Calculated properties

crystal & symmetry & system & method & remark & result \\
\hline
m-HfO$_{2}$ & - & Si atom occupying a Hf lattice site adjacent to a C atom occupying an O lattice site, defect charge -1, S = 1/2, O position (4 × Hf, d$_{avg}$ = 2.20 Å), ~C1 point symmetry & r²SCAN on HSE06 geometries & this charge is never the stable one & spin population summed over all C atoms 0.71 electrons; spin population summed over all Hf atoms 0.10 electrons; spin population summed over all O atoms 0.19 electrons; spin population summed over all Si atoms 0.00 electrons \\
beta-SiC & - & Mg atom occupying a Si lattice site, 3C structure, Q = +1, electron spin 3/2, defect symmetry roughly Td (-43m) & HSE06 & - & spin population summed over all C atoms 2.77 electrons; spin population summed over all Mg atoms 0.16 electrons; spin population summed over all Si atoms 0.07 electrons \\
C & Fd-3m & Mg on C's site next to Sn on C's site, charge +2, spin 1, about C3v symmetry & DD-PBE0 on HSE06 geometries & probably depends on the cell's size & spin population summed over all C atoms 1.95 electrons; spin population summed over all Mg atoms 0.03 electrons; spin population summed over all Sn atoms 0.02 electrons \\